Simulation summary

polar orthorhombic hafnium(IV) oxide in Pca21, no. 29, Zr substitutional on Hf paired with a vacancy on the O sublattice (Zr_Hf–V_O), charge -1, spin 1/2, on the O site with 4 Hf at a mean 2.18 Å, about C1 symmetry, nucleus: O with 2 Hf at 2.01 to 2.08 Å and 1 Zr at 2.21 Å, 2.21 Å from the atom with the most spin
functional: HSE06
remark: the electron may be partly the host's own
principal ¹⁷O hyperfine value (smallest in size): -4.50 MHz
principal ¹⁷O hyperfine value (middle in size): -4.73 MHz
principal ¹⁷O hyperfine value (largest in size): -16.2 MHz
core-polarization part of the isotropic ¹⁷O hyperfine coupling: 2.55 MHz

HfZrO4 in Pc, Mg on Hf's site next to W on Hf's site, polar orthorhombic phase, Hf and Zr in alternate (001) planes, charge +1, spin 1/2, about C1 symmetry, nucleus: O with 2 Zr at 2.04 to 2.12 Å and 1 Hf at 2.16 Å, 2.8 Å from the atom with the most spin
functional: HSE06
principal ¹⁷O hyperfine value (smallest in size): -0.91 MHz
principal ¹⁷O hyperfine value (middle in size): -1.02 MHz
principal ¹⁷O hyperfine value (largest in size): -14.1 MHz
core-polarization part of the isotropic ¹⁷O hyperfine coupling: 3.44 MHz

monoclinic ZrO2 in P21/c, Rh on Zr's site, charge +2, spin 3/2, about C1 symmetry, nucleus: O with 1 Rh at 1.91 Å and 2 Zr at 2.11 to 2.19 Å, 1.91 Å from the atom with the most spin, mean of 2 alike
functional: HSE06
remark: a lower, rearranged state exists
principal ¹⁷O hyperfine value (smallest in size): 2.08 MHz
principal ¹⁷O hyperfine value (middle in size): 4.01 MHz
principal ¹⁷O hyperfine value (largest in size): -17.4 MHz
core-polarization part of the isotropic ¹⁷O hyperfine coupling: 4.58 MHz

cubic yttrium sesquioxide, Zn substitutional on Y (Zn_Y), charge 0, spin 1/2, on the Y site with 6 O at a mean 2.28 Å, about C1 symmetry, nucleus: O with 3 Y at 2.26 to 2.37 Å, with the most spin
functional: HSE06
remark: a lower, rearranged state exists
principal ¹⁷O hyperfine value (smallest in size): 79.8 MHz
principal ¹⁷O hyperfine value (middle in size): 81.2 MHz
principal ¹⁷O hyperfine value (largest in size): -287 MHz
core-polarization part of the isotropic ¹⁷O hyperfine coupling: 104 MHz

cubic MgO (magnesium monoxide) in Fm-3m, no. 225, Ga substitutional on Mg paired with a Li substitutional on Mg (Ga_Mg–Li_Mg), charge +1, spin 1/2, about Cs symmetry, nucleus: O with 6 Mg at 2.08 to 2.15 Å, 2.92 Å from the atom with the most spin, mean of 2 alike
functional: HSE06
remark: HSE06, which gave the structure, may spread the hole too far
principal ¹⁷O hyperfine value (smallest in size): 4.62 MHz
principal ¹⁷O hyperfine value (middle in size): 4.66 MHz
principal ¹⁷O hyperfine value (largest in size): -17.3 MHz
core-polarization part of the isotropic ¹⁷O hyperfine coupling: 6.03 MHz

alpha-aluminum(III) oxide, Mg substitutional on Al paired with a N substitutional on O (Mg_Al–N_O), charge +3, spin 1/2, about C1 symmetry, nucleus: O with 1 N at 1.34 Å and 2 Al at 1.90 to 2.10 Å, 1.34 Å from the atom with the most spin
functional: HSE06
principal ¹⁷O hyperfine value (smallest in size): 12.5 MHz
principal ¹⁷O hyperfine value (middle in size): 15.0 MHz
principal ¹⁷O hyperfine value (largest in size): -77.5 MHz
core-polarization part of the isotropic ¹⁷O hyperfine coupling: 22.8 MHz

beta-gallium sesquioxide, Sr substitutional on Ga (Sr_Ga), charge 0, spin 1/2, on the Ga site with 6 O at a mean 2.00 Å, about C1 symmetry, nucleus: O with 2 Ga at 1.90 to 2.09 Å and 1 Sr at 2.39 Å, with the most spin
functional: HSE06
remark: a lower, rearranged state exists
principal ¹⁷O hyperfine value (smallest in size): 13.1 MHz
principal ¹⁷O hyperfine value (middle in size): 15.0 MHz
principal ¹⁷O hyperfine value (largest in size): -288 MHz
core-polarization part of the isotropic ¹⁷O hyperfine coupling: 85.9 MHz

zircon-type hafnium(IV) silicate, N substitutional on O paired with a P substitutional on Si (N_O–P_Si), charge +1, spin 1/2, about Cs symmetry, nucleus: O with 1 P at 1.54 Å and 2 Hf at 2.21 to 2.36 Å, 2.66 Å from the atom with the most spin, mean of 2 alike
functional: HSE06
principal ¹⁷O hyperfine value (smallest in size): 2.34 MHz
principal ¹⁷O hyperfine value (middle in size): 2.58 MHz
principal ¹⁷O hyperfine value (largest in size): -13.6 MHz
core-polarization part of the isotropic ¹⁷O hyperfine coupling: 4.05 MHz